Computed values

Compound & Case & Method & Remark & log10(R_W(110)/R_SiO2) for uptake at 150 °C \\
\hline
bare W(110) as against amorphous SiO2 with 4.1 × 10¹⁴ OH/cm² & initial uptake of (cyclopentadienyl)tris(dimethylamido)hafnium after the inhibitor acetic acid (100 Pa; a layer with a one-molecule gap in each cell wherever it stays), 10 Pa precursor partial pressure & transition-state theory on rev-vdW-DF2//r2SCAN+rVV10 (no better than guessing on published processes) & this method missed its lab check on sticking probabilities; first steps on ideal surfaces, not a film's selectivity; one patch of a glass that a learned potential made; the slab has a lower form; this approach missed its lab check on selectivity; uptake on SiO2 is rough; uptake on W(110) may be too low & -27.5 \\